DFT results

According to r2SCAN, Lu<sub>3</sub>RuO<sub>7</sub> (lutetium ruthenium oxide) (#38) has a net magnetic moment μ of 0.0 μB/atom.

At the r²SCAN+U level, Li<sub>2</sub>MnBr<sub>4</sub> (lithium manganese bromide) (#65) shows a net magnetic moment μ of 0.0 μB/atom.

At the r²SCAN+U level, TiNbO<sub>4</sub> (titanium niobium oxide) (#109) shows a net magnetic moment μ of 0.0 μB/atom.

At the r2SCAN level, La<sub>3</sub>AlTiS<sub>7</sub> (lanthanum aluminum titanium sulfide) (#173) shows a net magnetic moment μ of 0.2 μB/atom.

At the r2SCAN level, Ba<sub>6</sub>Fe<sub>8</sub>S<sub>15</sub> (barium iron sulfide) (#87) shows a net magnetic moment μ of 0.0 μB/atom.

At the r2SCAN level, Fe2MnSi (Fm-3m) shows a net magnetic moment μ of 0.0 μB/atom. Experimentally, it has a saturation moment per atom of 0.44 μB (L21, spontaneous magnetisation at 4.2 or 5 K).

At the r2SCAN level, SrCuO2 (Cmcm) shows a net magnetic moment μ of 0.0 μB/atom.

According to r²SCAN+U, PbFeO(BO3) (Pnma) has a net magnetic moment μ of 0.0 μB/atom.

According to r2SCAN, V2Cr2C3 (C2/m) has a net magnetic moment μ of 0.0 μB/atom.

According to r2SCAN, Ag<sub>6</sub>ZnF<sub>12</sub> (silver zinc fluoride) (#148) has a net magnetic moment μ of 0.2 μB/atom.

According to r²SCAN+rVV10, GdAgSe<sub>2</sub> (gadolinium silver selenide) (#109) has a net magnetic moment μ of 0.0 μB/atom.

At the r²SCAN+U level, La2MgVO6 (R-3) shows a net magnetic moment μ of 0.1 μB/atom.

At the r²SCAN+U level, MnF4 (I41/a) shows a net magnetic moment μ of 0.0 μB/atom.

According to r²SCAN+U, Ba2Cu2FeF12 (P-1) has a net magnetic moment μ of 0.0 μB/atom.

According to r2SCAN, InRuO4 (P21/c) has a net magnetic moment μ of 0.0 μB/atom.

At the r²SCAN+U level, SrLaFeO<sub>4</sub> (strontium lanthanum iron oxide) (#107) shows a net magnetic moment μ of 0.0 μB/atom.

At the r²SCAN+U level, 6H-MnSrO<sub>3</sub> (#194) shows a net magnetic moment μ of 0.0 μB/atom.

At the r2SCAN level, Sr<sub>6</sub>GaRu<sub>2</sub>O<sub>12</sub> (strontium gallium ruthenium oxide) (#12) shows a net magnetic moment μ of 0.2 μB/atom.

At the r²SCAN+U level, Ni2FePdO6 (R3) shows a net magnetic moment μ of 0.2 μB/atom.

According to r²SCAN+U, KTl2MoF6 (Fm-3m) has a net magnetic moment μ of 0.3 μB/atom.

According to r²SCAN+U, La<sub>5</sub>W<sub>2</sub>O<sub>12</sub> (lanthanum tungsten oxide) (#12) has a net magnetic moment μ of 0.1 μB/atom.

At the r2SCAN level, YbPtSb (ytterbium platinum antimonide) (#216) shows a net magnetic moment μ of 0.0 μB/atom.

According to r2SCAN, CuAuF<sub>6</sub> (copper gold fluoride) (#148) has a net magnetic moment μ of 0.0 μB/atom.

At the r2SCAN level, Al<sub>2</sub>MnSeS<sub>3</sub> (#1) shows a net magnetic moment μ of 0.0 μB/atom.

At the r²SCAN+U level, LiMnO<sub>2</sub> (lithium manganese oxide) (#59) shows a net magnetic moment μ of 0.0 μB/atom.

According to r²SCAN+U, Mn<sub>2</sub>PO<sub>4</sub>F (#15) has a net magnetic moment μ of 0.0 μB/atom.

According to r2SCAN, AgRhTeO6 (P-31c) has a net magnetic moment μ of 0.0 μB/atom.

At the r2SCAN level, AgInCr<sub>4</sub>Se<sub>8</sub> (silver indium chromium selenide) (#216) shows a net magnetic moment μ of 0.9 μB/atom.

According to r²SCAN+U, Mn3Ga2O8 (C2/m) has a net magnetic moment μ of 0.0 μB/atom.

According to r²SCAN+U, SrLaVO<sub>4</sub> (strontium lanthanum vanadium oxide) (#107) has a net magnetic moment μ of 0.0 μB/atom.

At the r2SCAN level, V<sub>4</sub>SiSe<sub>8</sub> (#216) shows a net magnetic moment μ of 0.0 μB/atom.

According to r2SCAN, La5V3O7S6 (Pmmn) has a net magnetic moment μ of 0.2 μB/atom.